trigonal Al3Ni2 [P-3m1], (01-11) face, outer planes as cut: Al/Al/Ni/Al at depths of 0.0/1.1/1.4/1.9 Å, axes: 4.0 × 4.0 × 4.9 Å by RPBE//rev-vdW-DF2 (remark: not checked against measurements) → WF 4.5 eV
gas-phase dissociative ionization e⁻ + SiH3Et → SiH3 + C2H5⁺ + 2 e⁻ by PBE0-D3(BJ)//ωB97X-D3(BJ) (remark: not checked against measurements) → reaction threshold energy from thermochemistry at 0 K 11.59 eV
a-InZnO (In:Zn = 1:3), O atom (neighbours Zn at 2.00 Å (which has 4 O), Zn at 2.01 Å (5 O), In at 2.17 Å (5 O), Zn at 2.20 Å (5 O)), non-defective cell, melt-quench realization 2, spectrum broadened by 1 eV, photon energies calibrated using the experimental ZnO peak by r2SCAN with a full core hole (remark: such values missed their lab check; a learned potential made the glass) → O K-edge XANES onset energy at σ = 0.25 Mb 531.46 eV, centre of gravity of the oxygen K-edge X-ray absorption spectrum over 528–548 eV 538.15 eV, location of the 1st of 3 maxima in the O K-edge absorption cross-section 533.9 eV, energy of the 2nd of 3 peaks in the O K-edge XANES 536.7 eV, O K-edge absorption peak energy (3rd of 3 peaks) 543.4 eV
Ni(CO)4 adsorbed on Ni(111) by r2SCAN+rVV10//rev-vdW-DF2 (remark: the same calculation in rev-vdW-DF2 missed its lab check; some starts fell apart, so it may be short-lived) → energy of adsorption (negative = exothermic) -3.07 eV, E_f (vs. Ni(s), CH4(g), H2O(g), H2(g)) 6.25 eV
non-crystalline In–Ga–Zn oxide with [In]:[Ga]:[Zn] = 3:1:2, O atom (bonded to 3 In and 1 Zn; 3.41 Å from the defect) at interstitial H (charge +1; as a hydroxyl; nearest metals In at 2.6 Å, In at 2.6 Å, In at 2.7 Å, In at 3.1 Å and In at 3.3 Å) by r2SCAN (remark: such values missed their lab check; a learned potential made the glass) → ¹⁷O C_Q 4.07 MHz, quadrupolar asymmetry parameter η_Q 0.37
a single Pt adatom on W(110) by r2SCAN+rVV10 → adatom–W bond length (shortest) at the lowest-barrier diffusion transition state 2.46 Å, height h at the TS of the most favorable hop, above the top atom of the clean surface 2.00 Å, Bader charge at the saddle point of the lowest-barrier hop -0.76 e, magnitude of the adatom's Hirshfeld spin moment at the transition state of the lowest-barrier hop 0.00 Bohr magnetons
the aqueous conversion of [Ge(C2O4)(OH)3(H2O)]⁻ (distorted octahedral, singlet, ligand bound by 2 carboxyl O) to [Ge(C2O4)(OH)3]⁻ (trigonal bipyramidal, singlet, ligand bound by 2 carboxyl O), balanced by liquid water; ligand, in any protonation state: oxalate by LC-ωPBE-D3(BJ)/SMD//B3LYP-D4 with no outer waters (remark: not checked against measurements) → standard Gibbs energy change (ΔG°, 25 °C) -18.4 kJ mol⁻¹
free sheet of graphene, one impact of a neutral 25 eV Ar atom, normal impact, aim point at in-plane distances of 1.10 and 1.11 Å from two outermost-layer C atoms, sample at 0 K, depths referenced to the topmost host atom, negative outward by r2SCAN molecular dynamics (remark: one trajectory, not a mean) → ΔPE at 72.3 fs 9.98 eV, ΔPE at 95.7 fs 12.20 eV, ΔPE at 137.3 fs 8.69 eV